Calculated properties

Task: estimate the GGA-PBEsol result for 6H-SiC (P63mc) (initial structure: P63mc).
Answer: energy relative to the R3m structure -628.7 meV/atom